{"formula": "K3Cr(O2)4", "sg": "I-42m", "xc": "DFT (r2SCAN)", "volumetric mass density [g/cm3]": 2.92, "decomposition energy ΔE_d (compound minus competing phases) [meV per atom]": 220, "cohesive energy per atom [eV atom⁻¹]": 3.67, "measured": "density = 2.89 g/cm³ (tetragonal)"}
{"formula": "beta-VTeO₄", "xc": "r2SCAN+U", "volumetric mass density [g/cm3]": 4.95, "decomposition energy ΔE_d (compound minus competing phases) [meV per atom]": 10}
{"formula": "orthorhombic SrNiPt", "sg": "Imma, #74", "xc": "DFT (r2SCAN)", "volumetric mass density [g/cm3]": 10.33, "decomposition energy ΔE_d (compound minus competing phases) [meV per atom]": 101, "cohesive energy per atom [eV atom⁻¹]": 4.54, "D(E_F) [per eV per atom]": 0.76}
{"formula": "monoclinic GdBi₃O₆", "sg": "P2₁/m, #11", "xc": "r2SCAN+rVV10", "volumetric mass density [g/cm3]": 8.86, "cohesive energy per atom [eV atom⁻¹]": 4.81}
{"formula": "monoclinic OsPTe", "sg": "P2₁/c, #14", "xc": "DFT (r2SCAN)", "volumetric mass density [g/cm3]": 10.26, "decomposition energy ΔE_d (compound minus competing phases) [meV per atom]": 94, "cohesive energy per atom [eV atom⁻¹]": 4.93}
{"formula": "hexagonal Zr₂NiAs₂", "sg": "P6₃/mmc, #194", "xc": "DFT (r2SCAN)", "volumetric mass density [g/cm3]": 7.41, "decomposition energy ΔE_d (compound minus competing phases) [meV per atom]": -32, "cohesive energy per atom [eV atom⁻¹]": 5.50, "D(E_F) [per eV per atom]": 0.16}
{"formula": "UOCl4", "sg": "I4/m", "xc": "r2SCAN+rVV10", "volumetric mass density [g/cm3]": 4.17, "decomposition energy ΔE_d (compound minus competing phases) [meV per atom]": 25, "cohesive energy per atom [eV atom⁻¹]": 4.46}
{"formula": "tetragonal Mn₅Co₃As₂", "sg": "P4₂/mmc, #131", "xc": "DFT (r2SCAN)", "volumetric mass density [g/cm3]": 7.52, "cohesive energy per atom [eV atom⁻¹]": 3.82, "D(E_F) [per eV per atom]": 0.46}
{"formula": "Y2SnSe5", "sg": "C2/c", "xc": "r2SCAN+rVV10", "volumetric mass density [g/cm3]": 5.78, "decomposition energy ΔE_d (compound minus competing phases) [meV per atom]": 101, "cohesive energy per atom [eV atom⁻¹]": 4.64, "D(E_F) [per eV per atom]": 0.08}
{"formula": "antiperovskite Cr3GaN", "sg": "Pm-3m", "xc": "DFT-PBEsol", "volumetric mass density [g/cm3]": 7.40, "D(E_F) [per eV per atom]": 1.02}
{"formula": "orthorhombic LuHfO₂N", "sg": "Pnma, #62", "xc": "r2SCAN+rVV10", "volumetric mass density [g/cm3]": 11.67, "cohesive energy per atom [eV atom⁻¹]": 7.47}
{"formula": "half-Heusler ScPdBi", "xc": "DFT (r2SCAN)", "volumetric mass density [g/cm3]": 8.84, "decomposition energy ΔE_d (compound minus competing phases) [meV per atom]": -148, "cohesive energy per atom [eV atom⁻¹]": 4.38}
{"formula": "rhombohedral Lu₃SeSF₅", "sg": "R3m, #160", "xc": "DFT (r2SCAN)", "volumetric mass density [g/cm3]": 8.47, "decomposition energy ΔE_d (compound minus competing phases) [meV per atom]": 70, "cohesive energy per atom [eV atom⁻¹]": 5.88}
{"formula": "hexagonal CaBi₃", "sg": "P6₃/mmc, #194", "xc": "DFT (r2SCAN)", "volumetric mass density [g/cm3]": 8.83, "decomposition energy ΔE_d (compound minus competing phases) [meV per atom]": 108, "cohesive energy per atom [eV atom⁻¹]": 2.59, "D(E_F) [per eV per atom]": 0.49}
{"formula": "Th3Pt3As4", "sg": "Imm2", "xc": "r2SCAN+rVV10", "volumetric mass density [g/cm3]": 11.95, "decomposition energy ΔE_d (compound minus competing phases) [meV per atom]": 134, "cohesive energy per atom [eV atom⁻¹]": 6.14, "D(E_F) [per eV per atom]": 0.39}
{"formula": "monoclinic KCuF₄", "sg": "P2₁/m, #11", "xc": "DFT (r2SCAN)", "volumetric mass density [g/cm3]": 3.50, "cohesive energy per atom [eV atom⁻¹]": 3.54}